DFT results

We ran r2SCAN+rVV10 on Bi$_{2}$Mg (space group P4/nmm, #129) and found that its plasma frequency is 4.59 eV, its rms Fermi velocity is 8.70 ×10⁵ m/s, its resistivity times mean free path is 22.6 ×10⁻¹⁶ Ω m², its lowest plasma frequency is 1.23 eV, its highest plasma frequency is 5.56 eV and its resistivity times mean free path along best axis is 15.7 ×10⁻¹⁶ Ω m².
We ran DFT-r2SCAN on MnO$_{6}$PtRh (space group P-31c, #163) and found that its plasma frequency is 0.98 eV, its rms Fermi velocity is 1.08 ×10⁵ m/s, its resistivity times mean free path is 58.6 ×10⁻¹⁶ Ω m², its lowest plasma frequency is 0.96 eV, its highest plasma frequency is 0.99 eV and its resistivity times mean free path along best axis is 58.3 ×10⁻¹⁶ Ω m².
When AgHf$_{2}$In (space group P4/mmm, #123) is calculated with DFT-r2SCAN, the plasma frequency is 4.58 eV, the rms Fermi velocity is 4.79 ×10⁵ m/s, the resistivity times mean free path is 12.1 ×10⁻¹⁶ Ω m², the lowest plasma frequency is 3.84 eV, the highest plasma frequency is 4.91 eV and the resistivity times mean free path along best axis is 10.2 ×10⁻¹⁶ Ω m².
We ran DFT-r2SCAN on PdAu2O4 (space group P4/ncc) and found that its plasma frequency is 1.62 eV, its rms Fermi velocity is 3.83 ×10⁵ m/s, its resistivity times mean free path is 74.5 ×10⁻¹⁶ Ω m², its lowest plasma frequency is 1.16 eV, its highest plasma frequency is 2.28 eV and its resistivity times mean free path along best axis is 43.0 ×10⁻¹⁶ Ω m².
When Pt$_{2}$Si$_{2}$Y (space group P4/nmm, #129) is calculated with DFT-r2SCAN, the plasma frequency is 4.98 eV, the rms Fermi velocity is 6.03 ×10⁵ m/s, the resistivity times mean free path is 12.5 ×10⁻¹⁶ Ω m², the lowest plasma frequency is 3.88 eV, the highest plasma frequency is 5.45 eV and the resistivity times mean free path along best axis is 10.4 ×10⁻¹⁶ Ω m².
When AlIn$_{3}$Ti$_{12}$ (space group P4/mmm, #123) is calculated with DFT-r2SCAN, the plasma frequency is 2.64 eV, the rms Fermi velocity is 2.59 ×10⁵ m/s, the resistivity times mean free path is 20.0 ×10⁻¹⁶ Ω m², the lowest plasma frequency is 2.17 eV, the highest plasma frequency is 2.85 eV and the resistivity times mean free path along best axis is 17.2 ×10⁻¹⁶ Ω m².
We ran DFT-r2SCAN on Au$_{4}$La$_{3}$Si$_{4}$ (space group Immm, #71) and found that its plasma frequency is 2.94 eV, its rms Fermi velocity is 4.43 ×10⁵ m/s, its resistivity times mean free path is 27.7 ×10⁻¹⁶ Ω m², its lowest plasma frequency is 1.88 eV, its highest plasma frequency is 3.42 eV and its resistivity times mean free path along best axis is 21.7 ×10⁻¹⁶ Ω m².
We ran DFT-r2SCAN on Fe$_{3}$Ni$_{5}$ (space group Cmmm, #65) and found that its plasma frequency is 6.47 eV, its rms Fermi velocity is 5.79 ×10⁵ m/s, its resistivity times mean free path is 9.46 ×10⁻¹⁶ Ω m², its lowest plasma frequency is 6.28 eV, its highest plasma frequency is 6.63 eV and its resistivity times mean free path along best axis is 9.05 ×10⁻¹⁶ Ω m².
When Al$_{3}$Ca$_{3}$IrSi$_{2}$ (space group P-62m, #189) is calculated with DFT-r2SCAN, the plasma frequency is 3.65 eV, the rms Fermi velocity is 3.65 ×10⁵ m/s, the resistivity times mean free path is 16.7 ×10⁻¹⁶ Ω m², the lowest plasma frequency is 2.75 eV, the highest plasma frequency is 4.03 eV and the resistivity times mean free path along best axis is 14.6 ×10⁻¹⁶ Ω m².
When β-O$_{5}$PV$_{2}$ (space group I4$_{1}$/amd, #141) is calculated with r2SCAN+U, the plasma frequency is 0.53 eV, the rms Fermi velocity is 1.82 ×10⁵ m/s, the resistivity times mean free path is 344 ×10⁻¹⁶ Ω m², the lowest plasma frequency is 0.35 eV, the highest plasma frequency is 0.60 eV and the resistivity times mean free path along best axis is 291 ×10⁻¹⁶ Ω m².
When ScTe$_{2}$Y (space group R-3m, #166) is calculated with r2SCAN+rVV10, the plasma frequency is 4.94 eV, the rms Fermi velocity is 6.26 ×10⁵ m/s, the resistivity times mean free path is 13.3 ×10⁻¹⁶ Ω m², the lowest plasma frequency is 4.91 eV, the highest plasma frequency is 4.96 eV and the resistivity times mean free path along best axis is 13.2 ×10⁻¹⁶ Ω m².
When CuSb$_{2}$ (space group Pnnm, #58) is calculated with DFT-r2SCAN, the plasma frequency is 6.18 eV, the rms Fermi velocity is 8.80 ×10⁵ m/s, the resistivity times mean free path is 11.8 ×10⁻¹⁶ Ω m², the lowest plasma frequency is 5.66 eV, the highest plasma frequency is 6.72 eV and the resistivity times mean free path along best axis is 9.98 ×10⁻¹⁶ Ω m².
We ran DFT-r2SCAN on BaCuGe$_{3}$Sr (space group Fmmm, #69) and found that its plasma frequency is 1.62 eV, its rms Fermi velocity is 4.29 ×10⁵ m/s, its resistivity times mean free path is 82.1 ×10⁻¹⁶ Ω m², its lowest plasma frequency is 1.23 eV, its highest plasma frequency is 1.92 eV and its resistivity times mean free path along best axis is 58.8 ×10⁻¹⁶ Ω m².
We ran DFT-r2SCAN on AsCaNi (space group P-6m2, #187) and found that its plasma frequency is 4.70 eV, its rms Fermi velocity is 5.36 ×10⁵ m/s, its resistivity times mean free path is 13.1 ×10⁻¹⁶ Ω m², its lowest plasma frequency is 2.25 eV, its highest plasma frequency is 5.53 eV and its resistivity times mean free path along best axis is 10.1 ×10⁻¹⁶ Ω m².
We ran DFT-r2SCAN on Zr5C4O (space group Immm) and found that its plasma frequency is 4.47 eV, its rms Fermi velocity is 7.16 ×10⁵ m/s, its resistivity times mean free path is 18.2 ×10⁻¹⁶ Ω m², its lowest plasma frequency is 2.94 eV, its highest plasma frequency is 5.58 eV and its resistivity times mean free path along best axis is 12.6 ×10⁻¹⁶ Ω m².
We ran DFT-r2SCAN on Rh$_{3}$TiZn$_{2}$ (space group P4/mmm, #123) and found that its plasma frequency is 3.96 eV, its rms Fermi velocity is 4.95 ×10⁵ m/s, its resistivity times mean free path is 16.8 ×10⁻¹⁶ Ω m², its lowest plasma frequency is 3.87 eV, its highest plasma frequency is 4.13 eV and its resistivity times mean free path along best axis is 15.6 ×10⁻¹⁶ Ω m².